Computed values

TlCuZrTe2S (Cmcm)
functional: r2SCAN+rVV10
states at Fermi level with spin-orbit coupling: 0.02 per eV per atom

YHfIr (Pnma)
functional: r²SCAN
states at Fermi level with spin-orbit coupling: 0.77 per eV per atom
cohesive energy with spin-orbit coupling: 6.35 eV/atom

Pd4Au3 (C2/m)
functional: r²SCAN
states at Fermi level with spin-orbit coupling: 0.77 per eV per atom

La8Au2Zn (C2/m)
functional: r²SCAN
states at Fermi level with spin-orbit coupling: 1.01 per eV per atom

Sc2Mn3Ir (P63/mmc)
functional: r²SCAN
states at Fermi level with spin-orbit coupling: 0.81 per eV per atom
cohesive energy with spin-orbit coupling: 4.47 eV/atom

Sr2AgAuSb2 (P-6m2)
functional: r2SCAN+rVV10
states at Fermi level with spin-orbit coupling: 0.012 per eV per atom

Mg8Ir2Pt (Immm)
functional: r²SCAN
states at Fermi level with spin-orbit coupling: 0.36 per eV per atom
cohesive energy with spin-orbit coupling: 3.28 eV/atom

Y3Ir8B6 (Fmmm)
functional: r²SCAN
states at Fermi level with spin-orbit coupling: 0.16 per eV per atom
cohesive energy with spin-orbit coupling: 6.71 eV/atom

Pd4AuGaP (P4/mmm)
functional: r²SCAN
states at Fermi level with spin-orbit coupling: 0.30 per eV per atom

SrZrPt (P4/nmm)
functional: r²SCAN
states at Fermi level with spin-orbit coupling: 0.86 per eV per atom

Y6Ir2Sn (Immm)
functional: r²SCAN
states at Fermi level with spin-orbit coupling: 0.57 per eV per atom

TaCo3B2 (P6/mmm)
functional: r²SCAN
states at Fermi level with spin-orbit coupling: 0.46 per eV per atom
cohesive energy with spin-orbit coupling: 5.96 eV/atom